First-principles data

According to r²SCAN, Cs2Rb2IrO4 [C2/m] has a formation energy of -1.33 eV/atom. At the r²SCAN level, Li₂CrOsO₆ [P2₁/c, No. 14] shows a sizes of spin moments (with spin-orbit coupling, Cr) of 2.02 μB and a sizes of spin moments (with spin-orbit coupling, Os) of 0.42 μB. According to r²SCAN, Pd₃Pt₂Cu₄ [C2/m, No. 12] has a reflectance (450 nm) of 60 %, a reflectance (550 nm) of 64 %, a reflectance (633 nm) of 67 % and a reflectance (650 nm) of 67 %. According to r2SCAN+rVV10 shifted to the HSE06 gap, NdUBr₆ [Amm2, No. 38] has a refractive index at 589 nm (along a) of 2.15, a refractive index at 589 nm (along b) of 2.51 and a refractive index at 589 nm (along c) of 2.05.